Relaxed structures from a DFT study of the aqueous cleavage of the Si-Si bond of SiH(SiH3)2-SiH3 (a cluster model of silicon) by HF; no further explicit waters

They can include metastable forms and fragments. Learned potentials proposed many of the starting structures.

The reactants' complex (1 F, 11 H and 4 Si atoms, singlet), relaxed in B3LYP-D4 in a continuum of water:
16
pbc="F F F"
Si -0.998 -1.297 -1.52
Si -0.866 -0.375 0.634
Si -0.923 1.963 0.458
Si 1.169 -1.01 1.614
F 2.656 1.078 -1.929
H -2.267 -0.91 -2.192
H 0.139 -0.786 -2.331
H -0.918 -2.781 -1.476
H -2.005 -0.858 1.466
H -2.177 2.429 -0.191
H -0.806 2.612 1.79
H 0.23 2.395 -0.379
H 2.287 -0.499 0.776
H 1.306 -0.441 2.981
H 1.284 -2.49 1.703
H 1.889 0.969 -1.403

The products' complex (1 F, 11 H and 4 Si atoms, singlet), relaxed in B3LYP-D4 in a continuum of water:
16
pbc="F F F"
Si 1.851 -1.604 0.743
Si 1.091 0.618 0.89
Si -1.094 0.816 1.741
Si -1.274 0.227 -2.489
F 1.13 1.282 -0.618
H 2.012 -2.127 2.125
H 0.87 -2.446 0.014
H 3.16 -1.659 0.042
H 2.033 1.434 1.701
H -1.048 0.477 3.188
H -2.016 -0.12 1.052
H -1.593 2.206 1.578
H -2.421 -0.277 -3.286
H -0.745 -0.875 -1.651
H -1.738 1.336 -1.62
H -0.218 0.713 -3.409
